Computed values

1. cubic SrTiO3 (Pm-3m) with a 1.23% Cl fraction on the O sublattice (6.2×10²⁰ cm⁻³), periodic charge-neutral doping, pristine r2SCAN lattice constants, SOC not included: TASK on r2SCAN geometries (remark: the same calculation in HSE06 missed its lab check; forms that distort the whole host were lower) Fermi energy referenced to the VBM 2.884 eV, electron conductivity effective mass 0.746 m_e, unscreened plasma energy ħω_p 1.07 eV
2. ZnSe (F-43m) with Br on 6.25% of the Se sites (1.4×10²¹ cm⁻³), periodic array of neutral dopants, at the undoped r2SCAN lattice, no spin-orbit coupling: LAK on r2SCAN geometries (remark: the same calculation in HSE06 missed its lab check; the sampled k-points may miss some valleys) Fermi energy referenced to the VBM 3.545 eV, optical band gap widening 1.368 eV, electron conductivity effective mass 0.420 m_e, unscreened plasma energy ħω_p 2.12 eV
3. BP (F-43m) with Si on 1.56% of the B sites (6.7×10²⁰ cm⁻³), periodic array of neutral dopants, at the undoped r2SCAN lattice, no spin-orbit coupling: DFT-r2SCAN (remark: the same calculation in HSE06 missed its lab check) Fermi energy referenced to the VBM 1.555 eV, electron conductivity effective mass 0.381 m_e, unscreened plasma energy ħω_p 1.56 eV